Calculated properties

r2SCAN meta-GGA gives InMg2 (Pnma) a permittivity at 633 nm (ε1) of -35 and a permittivity at 633 nm (ε2) of 18.
r2SCAN meta-GGA predicts that YbGa2Al2 (I4/mmm) has a permittivity at 633 nm (ε1) of 6.2 and a permittivity at 633 nm (ε2) of 24.
r2SCAN meta-GGA predicts that Sn2Mg8Si (C2/m) has a permittivity at 633 nm (ε1) of 0.71 and a permittivity at 633 nm (ε2) of 20.
r2SCAN meta-GGA gives ZrHf2Sb (Cmcm) a permittivity at 633 nm (ε1) of -1.0 and a permittivity at 633 nm (ε2) of 17.
r2SCAN meta-GGA gives SnPt15Mg4 (P4/mmm) a permittivity at 633 nm (ε1) of -6.3 and a permittivity at 633 nm (ε2) of 30.
r2SCAN meta-GGA gives Y2Ir3GaSi4 (P-4m2) a permittivity at 633 nm (ε1) of -3.6 and a permittivity at 633 nm (ε2) of 15.
r2SCAN meta-GGA gives Al2PdFe (P4/mmm) a permittivity at 633 nm (ε1) of 6.1 and a permittivity at 633 nm (ε2) of 20.
r2SCAN meta-GGA predicts that ordered CaIn0.8Ga0.2 (P4/mmm) has a permittivity at 633 nm (ε1) of -12 and a permittivity at 633 nm (ε2) of 12.